First-principles data

Within DFT-PBE, AuAlC2N4 in C2/m is found to have a cell length a of 9.767 angstrom, a lattice parameter b of 3.167 angstrom and a unit-cell edge length c of 6.372 angstrom.
Zn2SnGeO6 in R3 was studied in DFT-PBE, where its cell length a equals 5.207 angstrom and its unit-cell edge length c equals 13.75 angstrom.
Within DFT-PBEsol, a Sc_In center in trigonal InGaAlP3 (indium gallium aluminum phosphide) in No. 156 (1 in 4) is found to have a cell length a of 3.934 angstrom, a unit-cell edge length c of 9.793 angstrom, a ⟨d⟩ from the doped site to its 4 NNs of 2.501 angstrom and a ΔV_atom/V_atom of -0.193 %.
A Ba_Ca center in tetragonal CaLi2 intermetallic in No. 141 (1 in 8) was studied in DFT-PBEsol, where its cell length a equals 6.185 angstrom, its unit-cell edge length c equals 8.764 angstrom, its ⟨d⟩ from the doped site to its 16 NNs equals 3.743 angstrom and its ΔV_atom/V_atom equals 2.639 %.
When Ag (Fm-3m) is measured, a = 4.086 Å (fcc, 298 K) and the density is 10524 kg/m³ (298 K, 99.9% Ag). Ag (elemental silver) was studied in DFT-PBE, where its cell length a equals 4.144 angstrom, its theoretical density equals 10.07 g/cm3, its mean nearest-neighbor separation equals 2.930 angstrom and its closest atom–atom distance equals 2.930 angstrom.
In experiments on C (P63/mmc), a = 2.464, c = 6.736 Å (graphite 2H). hexagonal graphite (carbon) was studied in rVV10, where its cell length a equals 2.470 angstrom and its mean nearest-neighbor separation equals 1.426 angstrom.
Experimentally, LiAl (Fd-3m) has a = 6.37 Å (δ, cubic) and a density of 1.725 g/cm³ (δ, cubic). B32 lithium aluminide was studied in DFT-PBEsol, where its cell length a equals 6.340 angstrom, its theoretical density equals 1.768 g/cm3, its mean nearest-neighbor separation equals 2.745 angstrom and its closest atom–atom distance equals 2.745 angstrom.
Within DFT-r2SCAN, an As_Ge center (5-fold site) in tetragonal LaIrGe3 (lanthanum iridium germanide) in No. 107 (1 in 15) is found to have a cell length a of 4.455 angstrom, a unit-cell edge length c of 10.10 angstrom, an average distance from the dopant site to its nearest neighbor of 2.407 angstrom and a ΔV_atom/V_atom of 0.280 %.
PtNiSe2 in R3m was studied in PBE+D3(BJ), where its cell length a equals 3.644 angstrom, its unit-cell edge length c equals 18.47 angstrom, its theoretical density equals 9.658 g/cm3, its mean nearest-neighbor separation equals 2.372 angstrom and its average layer-to-layer distance equals 6.157 angstrom.
Within DFT-PBEsol, a sheet of MoO3 is found to have a cell length a of 3.664 angstrom, a lattice parameter b of 3.876 angstrom and a vertical distance between the top and bottom atoms of 6.229 angstrom.
Within DFT-r2SCAN, rhombohedral ScAlO3 (scandium aluminate) in No. 161 is found to have a cell length a of 5.068 angstrom and a unit-cell edge length c of 13.16 angstrom.
Within PBE+D3(BJ), monoclinic WMo3Te8 (tungsten molybdenum telluride) in No. 6 is found to have a cell length a of 6.311 angstrom, a lattice parameter b of 3.469 angstrom, a unit-cell edge length c of 13.28 angstrom and a ∠(a, c) of the conventional cell of 94.17 °.
Within DFT-PBEsol, Li substituting for Ge in GeSc2Se2Te2 in Imm2 (1 in 5) is found to have a cell length a of 5.583 angstrom, a lattice parameter b of 5.661 angstrom, a unit-cell edge length c of 11.20 angstrom, a ⟨d⟩ from the doped site to its 6 NNs of 2.830 angstrom and a ΔV_atom/V_atom of -0.381 %.
Ni2SeS in P-6m2 was studied in DFT-PBE, where its cell length a equals 3.569 angstrom, its unit-cell edge length c equals 5.246 angstrom, its theoretical density equals 6.554 g/cm3, its mean nearest-neighbor separation equals 2.429 angstrom and its closest atom–atom distance equals 2.415 angstrom.
hexagonal Y4Bi2S3 (yttrium bismuth sulfide) in No. 187 was studied in DFT-PBEsol, where its cell length a equals 8.392 angstrom, its unit-cell edge length c equals 4.017 angstrom, its theoretical density equals 5.895 g/cm3, its mean nearest-neighbor separation equals 2.801 angstrom and its average distance between Bi and its 6 nearest neighbours equals 3.147 angstrom.
A Ca_Sc center (6-fold site) in rhombohedral Sc2ZnO4 (scandium zinc oxide) in No. 160 (1 in 8) was studied in DFT-PBEsol, where its cell length a equals 3.389 angstrom, its unit-cell edge length c equals 25.96 angstrom, its ⟨d⟩ from the doped site to its 6 NNs equals 2.335 angstrom and its ΔV_atom/V_atom equals 1.728 %.
Within DFT-r2SCAN, rhombohedral Ti2CN in No. 166 is found to have a cell length a of 3.023 angstrom, a unit-cell edge length c of 14.86 angstrom, a theoretical density of 5.160 g/cm3, a mean nearest-neighbor separation of 2.136 angstrom and a closest atom–atom distance of 2.133 angstrom.
orthorhombic InGaAlAs3 (indium gallium aluminum arsenide) in No. 25 was studied in DFT (LDA), where its cell length a equals 4.071 angstrom, its lattice parameter b equals 12.21 angstrom and its unit-cell edge length c equals 5.751 angstrom.
Within DFT-PBE, a W_Os center in rhombohedral OsAgS3 (osmium silver sulfide) in No. 161 (1 in 6) is found to have a cell length a of 6.326 angstrom, a unit-cell edge length c of 15.91 angstrom, a ⟨d⟩ from the doped site to its 6 NNs of 2.430 angstrom and a ΔV_atom/V_atom of 0.998 %.
A C_N center in TiN (titanium mononitride) (1 in 16) was studied in DFT-PBEsol, where its cell length a equals 4.210 angstrom, its ⟨d⟩ from the doped site to its 6 NNs equals 2.090 angstrom and its ΔV_atom/V_atom equals 0.404 %.
Measurements on AlMn2V (Fm-3m) find a = 5.897 Å (L2_1 Heusler, polycrystal, 298 K, annealed, X-ray diffraction). Within DFT-PBE, Heusler AlMn2V in No. 225 (remark: doubtful) is found to have a cell length a of 5.811 angstrom, a theoretical density of 6.356 g/cm3, a mean nearest-neighbor separation of 2.516 angstrom and a closest atom–atom distance of 2.516 angstrom.
A Sn_Si center in C11b tungsten disilicide (1 in 18) was studied in DFT-PBE, where its cell length a equals 3.256 angstrom, its unit-cell edge length c equals 7.945 angstrom, its ⟨d⟩ from the doped site to its 10 NNs equals 2.719 angstrom and its ΔV_atom/V_atom equals 2.616 %.
Within rVV10, a Fe_Co center in monoclinic H2CoO2 in No. 12 (1 in 10) is found to have a cell length a of 5.679 angstrom, a lattice parameter b of 3.157 angstrom, a unit-cell edge length c of 4.575 angstrom, a ⟨d⟩ from the doped site to its 6 NNs of 2.133 angstrom and a ΔV_atom/V_atom of 0.252 %.
Within DFT-PBE, monoclinic Sn3GeO8 in No. 12 is found to have a cell length a of 9.412 angstrom, a lattice parameter b of 6.313 angstrom and a unit-cell edge length c of 4.754 angstrom.
Within DFT-r2SCAN, a N_O center in rutile tungsten dioxide in No. 136 (12.5% N) is found to have a cell length a of 4.931 angstrom, a unit-cell edge length c of 2.772 angstrom, a ⟨d⟩ from the doped site to its 3 NNs of 1.937 angstrom and a ΔV_atom/V_atom of 1.218 %.
An I_Te center in cubic Hg4TeS3 in No. 215 (1 in 4) was studied in DFT-r2SCAN, where its cell length a equals 6.120 angstrom, its ⟨d⟩ from the doped site to its 4 NNs equals 3.053 angstrom and its ΔV_atom/V_atom equals 1.334 %.
Within DFT-PBEsol, orthorhombic VNbO4 (vanadium niobium oxide) in No. 65 is found to have a cell length a of 6.571 angstrom, a lattice parameter b of 6.662 angstrom, a unit-cell edge length c of 2.962 angstrom, a theoretical density of 5.323 g/cm3, a mean nearest-neighbor separation of 1.979 angstrom and an average distance between V and its 6 nearest neighbours of 1.976 angstrom.
A Cl_S center (site 5 of 5) in monoclinic Sn2Zr2S7Se in No. 8 (1 in 14) was studied in DFT-PBE, where its cell length a equals 13.06 angstrom, its lattice parameter b equals 7.663 angstrom, its unit-cell edge length c equals 7.399 angstrom, its ⟨d⟩ from the doped site to its 3 NNs equals 2.830 angstrom and its ΔV_atom/V_atom equals 1.647 %.
Within DFT-PBEsol, a C_N center (site 4 of 8) in monoclinic GeSi2N4 in No. 6 (12.5% C) is found to have a cell length a of 7.802 angstrom, a lattice parameter b of 2.995 angstrom, a unit-cell edge length c of 7.760 angstrom, a ⟨d⟩ from the doped site to its 3 NNs of 1.830 angstrom and a ΔV_atom/V_atom of 2.268 %.
orthorhombic VBiN2F2 in No. 65 was studied in DFT-PBE, where its cell length a equals 6.737 angstrom, its lattice parameter b equals 7.548 angstrom, its unit-cell edge length c equals 3.363 angstrom, its theoretical density equals 6.329 g/cm3, its mean nearest-neighbor separation equals 2.000 angstrom and its closest atom–atom distance equals 1.835 angstrom.
Experimentally, CoFe (Pm-3m) has a = 2.857 Å (CsCl type). B2 CoFe in Pm-3m was studied in DFT-PBEsol, where its cell length a equals 2.799 angstrom.
Within DFT-PBE, rhombohedral NaBiS2 (sodium bismuth sulfide) in No. 166 is found to have a cell length a of 4.068 angstrom, a unit-cell edge length c of 20.44 angstrom, a theoretical density of 5.035 g/cm3, a mean nearest-neighbor separation of 2.877 angstrom and a closest atom–atom distance of 2.853 angstrom.